r2SCAN+U run on AgNiAuF6 [P-31c] finished: basal-plane hole effective mass = 7.9 m_0, m*h,∥c = 5.6 m_0
r2SCAN run on Th3AmO8 [R-3m, rhombohedral] finished: basal-plane hole effective mass = 2.4 m_0
r2SCAN+rVV10 run on CsRbAuAs [P21/m] finished: mh at 14° to [100] = 1.2 m_0, hole effective mass along the b axis = 1.7 m_0, hole effective mass at 14 degrees from the direction perpendicular to the ab plane = 3.9 m_0
r2SCAN run on NaTl3Cr2O8 [P-3m1, trigonal] finished: basal-plane hole effective mass = 1.7 m_0, m*h,∥c = 1.0 m_0
r2SCAN+rVV10 run on TlBiZn2Cl8 [R-3] finished: basal-plane hole effective mass = 4.8 m_0
r2SCAN run on TlHgVO5 [C2/c, monoclinic] finished: hole eff. mass (7° from c) = 1.2 m_0, hole effective mass along the b axis = 1.4 m_0, hole effective mass at 7° from the a* axis = 4.1 m_0
r2SCAN+rVV10 run on Na3Ac3US8 [R-3m, rhombohedral] finished: basal-plane hole effective mass = 2.3 m_0
r2SCAN+rVV10 run on KTlZnCl6 [P312] finished: basal-plane hole effective mass = 3.5 m_0
r2SCAN run on K2HBO2 [Cmc21] finished: m*h,∥c = 3.1 m_0, hole effective mass along the b axis = 6.3 m_0
r2SCAN+rVV10 run on Na2Al2Te3S [C2, monoclinic] finished: m*h,∥c = 0.69 m_0, hole effective mass along the b axis = 1.6 m_0, hole effective mass perpendicular to the bc plane = 2.7 m_0
r2SCAN+rVV10 run on Cs2TaI4Br2 [C2/m, monoclinic] finished: hole effective mass along the b axis = 5.8 m_0, hole effective mass mh* normal to the (001) plane = 8.0 m_0, effective hole mass parallel to a = 24 m_0
r2SCAN+rVV10 run on Al(NH3)3Cl3 [P-1] finished: hole effective mass at 26° from [01−1] = 3.0 m_0, hole effective mass at 15° from [1−1−1] = 7.7 m_0, hole effective mass at 26° from [111] = 30 m_0
r2SCAN+rVV10 run on TlCuNpSe3 [Cmcm, orthorhombic] finished: hole effective mass along the b axis = 0.78 m_0, effective hole mass parallel to a = 0.99 m_0, m*h,∥c = 2.5 m_0
r2SCAN+rVV10 run on PaI2Br [Imm2] finished: hole effective mass along the b axis = 18 m_0, effective hole mass parallel to a = 38 m_0
r2SCAN+U run on KNa2CrF6 [P21/c, monoclinic] finished: mh at 3° to [100] = 19 m_0
r2SCAN run on Gd3InS6 [Pnnm, orthorhombic] finished: hole effective mass along the b axis = 1.1 m_0, m*h,∥c = 2.1 m_0, effective hole mass parallel to a = 2.5 m_0
r2SCAN run on NaIn(TeO3)2 [Pbca, orthorhombic] finished: effective hole mass parallel to a = 2.0 m_0, m*h,∥c = 3.3 m_0, hole effective mass along the b axis = 48 m_0
r2SCAN run on Ba5Re3O15Br [P63cm, hexagonal] finished: basal-plane hole effective mass = 20 m_0, m*h,∥c = 12 m_0
r2SCAN+rVV10 run on BiHgSbS4 [C2/m, monoclinic] finished: effective hole mass parallel to a = 0.37 m_0, hole effective mass along the b axis = 0.45 m_0, hole effective mass mh* normal to the (001) plane = 2.7 m_0
r2SCAN+rVV10 run on La2BrCl5 [Pm, monoclinic] finished: hole effective mass at 3° from [101] = 1.8 m_0, hole effective mass along the b axis = 1.9 m_0, hole effective mass at 4° from [10−1] = 12 m_0
r2SCAN+rVV10 run on LaYTe3 [Cmcm] finished: m*h,∥c = 0.24 m_0, hole effective mass along the b axis = 0.78 m_0, effective hole mass parallel to a = 0.93 m_0
r2SCAN run on Rb3EuSi2O7 [P63/mmc, hexagonal] finished: basal-plane hole effective mass = 12 m_0, m*h,∥c = 9.6 m_0
r2SCAN run on Ag9AlS6 [P1, triclinic] finished: hole effective mass at 17° from [1−11] = 1.2 m_0, hole effective mass at 3° from [110] = 1.5 m_0, hole effective mass at 27° from [011] = 2.2 m_0
r2SCAN run on Ga2(TeO3)3·3H2O [R3c] finished: basal-plane hole effective mass = 11 m_0, m*h,∥c = 6.3 m_0